1. ScHf6N8 [Fm-3m, no. 225]: DFT-r2SCAN crystallographic density D_x 11.32 g/cc, E_hull (compound itself excluded from the hull) 28 meV per atom, cohesion energy 7.34 eV atom⁻¹, DOS at the Fermi level 0.12 per eV per atom
2. Mg2HgS3 [Cmc21, no. 36]: DFT-r2SCAN crystallographic density D_x 4.03 g/cc, E_hull (compound itself excluded from the hull) 31 meV per atom, cohesion energy 3.29 eV atom⁻¹
3. Y4Se3S2 [C2/m, no. 12]: DFT-r2SCAN crystallographic density D_x 4.73 g/cc, E_hull (compound itself excluded from the hull) 33 meV per atom, cohesion energy 5.55 eV atom⁻¹, DOS at the Fermi level 0.35 per eV per atom
4. Sn4SeBr6 [Cm]: r2SCAN+rVV10 crystallographic density D_x 5.15 g/cc, E_hull (compound itself excluded from the hull) 34 meV per atom, cohesion energy 3.05 eV atom⁻¹
5. LiMg6CrO8 [Fm-3m, no. 225]: DFT-HSE06 crystallographic density D_x 3.78 g/cc, E_hull (compound itself excluded from the hull) -4 meV per atom
6. Ta3Fe8Ga [P3m1, no. 156]: DFT-r2SCAN crystallographic density D_x 11.11 g/cc, E_hull (compound itself excluded from the hull) 60 meV per atom, cohesion energy 5.40 eV atom⁻¹, DOS at the Fermi level 0.56 per eV per atom
7. Ca8Mo15O28(AsO4) [C2, no. 5]: r2SCAN+U crystallographic density D_x 5.09 g/cc, E_hull (compound itself excluded from the hull) 73 meV per atom
8. CuGePS [Pca21, no. 29]: r2SCAN+rVV10 crystallographic density D_x 4.46 g/cc, E_hull (compound itself excluded from the hull) 8 meV per atom, cohesion energy 3.99 eV atom⁻¹
9. Sr8V6O19 [Amm2]: DFT-r2SCAN crystallographic density D_x 5.20 g/cc, E_hull (compound itself excluded from the hull) 9 meV per atom, cohesion energy 5.92 eV atom⁻¹
10. ScRuAl [I4mm, no. 107]: DFT-r2SCAN crystallographic density D_x 5.85 g/cc, E_hull (compound itself excluded from the hull) 3 meV per atom, cohesion energy 5.33 eV atom⁻¹, DOS at the Fermi level 0.05 per eV per atom
11. Cr2GaC (chromium gallium carbide) [P63/mmc, no. 194]: DFT-r2SCAN crystallographic density D_x 6.50 g/cc, E_hull (compound itself excluded from the hull) -36 meV per atom, cohesion energy 4.46 eV atom⁻¹, DOS at the Fermi level 0.37 per eV per atom [experiment: density = 6.81 g/cm³ (theoretical density from lattice parameters)]
12. CaLaAuSi3 [P6/mmm, no. 191]: DFT-r2SCAN crystallographic density D_x 5.82 g/cc, E_hull (compound itself excluded from the hull) 23 meV per atom, cohesion energy 4.69 eV atom⁻¹, DOS at the Fermi level 0.38 per eV per atom
13. AgIn3As2Te2 [P-4m2]: r2SCAN+rVV10 crystallographic density D_x 5.80 g/cc, E_hull (compound itself excluded from the hull) 10 meV per atom, cohesion energy 3.11 eV atom⁻¹, DOS at the Fermi level 0.00 per eV per atom
14. C6H4O4N2 [P-1, no. 2]: r2SCAN+rVV10 crystallographic density D_x 1.83 g/cc, E_hull (compound itself excluded from the hull) 216 meV per atom, cohesion energy 5.27 eV atom⁻¹
15. GaSbTe2 [R-3m, no. 166]: r2SCAN+rVV10 crystallographic density D_x 6.44 g/cc, E_hull (compound itself excluded from the hull) 136 meV per atom, cohesion energy 2.84 eV atom⁻¹, DOS at the Fermi level 0.03 per eV per atom
16. K2Ga4O7 [C2/c, no. 15]: r2SCAN+rVV10 crystallographic density D_x 3.98 g/cc, E_hull (compound itself excluded from the hull) 98 meV per atom, cohesion energy 4.61 eV atom⁻¹
17. K2ThO3 [C2/c, no. 15]: DFT-r2SCAN crystallographic density D_x 5.33 g/cc, E_hull (compound itself excluded from the hull) -85 meV per atom, cohesion energy 5.51 eV atom⁻¹ [experiment: density = 5.4 g/cm³ (monoclinic, Li2TiO3 type, experimental density)]
18. Ti3CrPt12 [P4/mmm, no. 123]: DFT-r2SCAN crystallographic density D_x 17.52 g/cc, E_hull (compound itself excluded from the hull) -3 meV per atom, cohesion energy 6.15 eV atom⁻¹, DOS at the Fermi level 0.52 per eV per atom
19. CaZrNi2As2 [P-3m1, no. 164]: r2SCAN+rVV10 crystallographic density D_x 6.37 g/cc, E_hull (compound itself excluded from the hull) -13 meV per atom, cohesion energy 5.00 eV atom⁻¹, DOS at the Fermi level 0.37 per eV per atom
20. HgCdTeSe [Cc, no. 9]: r2SCAN+rVV10 crystallographic density D_x 6.84 g/cc, E_hull (compound itself excluded from the hull) 46 meV per atom, cohesion energy 2.22 eV atom⁻¹
21. Ca7Ag16ZnSe16 [C2, no. 5]: r2SCANh crystallographic density D_x 6.02 g/cc, E_hull (compound itself excluded from the hull) 33 meV per atom
22. Ge2Sb2S5 [P-3m1]: r2SCAN+rVV10 crystallographic density D_x 4.44 g/cc, E_hull (compound itself excluded from the hull) 141 meV per atom, cohesion energy 3.42 eV atom⁻¹, DOS at the Fermi level 0.12 per eV per atom
23. τ-boride Sc2Ni21B6: DFT-r2SCAN crystallographic density D_x 8.04 g/cc, E_hull (compound itself excluded from the hull) -12 meV per atom, cohesion energy 5.29 eV atom⁻¹, DOS at the Fermi level 0.51 per eV per atom
24. Ca4TiN4 [P-1, no. 2]: DFT-r2SCAN crystallographic density D_x 3.11 g/cc, E_hull (compound itself excluded from the hull) -51 meV per atom, cohesion energy 4.93 eV atom⁻¹
25. InAlSb2 [P-4m2, no. 115]: r2SCAN+rVV10 crystallographic density D_x 5.04 g/cc, E_hull (compound itself excluded from the hull) 8 meV per atom, cohesion energy 3.21 eV atom⁻¹
26. Ba2SrUO6 [R-3, no. 148]: DFT-r2SCAN crystallographic density D_x 6.63 g/cc, E_hull (compound itself excluded from the hull) 7 meV per atom, cohesion energy 6.18 eV atom⁻¹
27. Heusler LuCu2In [Fm-3m, no. 225]: DFT-r2SCAN crystallographic density D_x 10.09 g/cc, E_hull (compound itself excluded from the hull) 40 meV per atom, cohesion energy 3.96 eV atom⁻¹, DOS at the Fermi level 0.33 per eV per atom
28. Mg2Zn3SeS4 [I-4m2, no. 119]: r2SCAN+rVV10 crystallographic density D_x 3.54 g/cc, E_hull (compound itself excluded from the hull) 39 meV per atom, cohesion energy 3.56 eV atom⁻¹
29. Ba2NbF8 [Cm, no. 8]: DFT-r2SCAN crystallographic density D_x 5.08 g/cc, E_hull (compound itself excluded from the hull) 55 meV per atom, cohesion energy 5.37 eV atom⁻¹
30. YCu2Te3 [C2/m]: DFT-PBEsol crystallographic density D_x 6.37 g/cc, E_hull (compound itself excluded from the hull) 62 meV per atom, DOS at the Fermi level 0.41 per eV per atom
31. BiIn2S4 [Imma]: r2SCAN+rVV10 crystallographic density D_x 5.25 g/cc, E_hull (compound itself excluded from the hull) 120 meV per atom, cohesion energy 3.42 eV atom⁻¹, DOS at the Fermi level 0.25 per eV per atom
32. SrRhTeO6 [P312]: DFT-r2SCAN crystallographic density D_x 5.42 g/cc, E_hull (compound itself excluded from the hull) 9 meV per atom, cohesion energy 4.57 eV atom⁻¹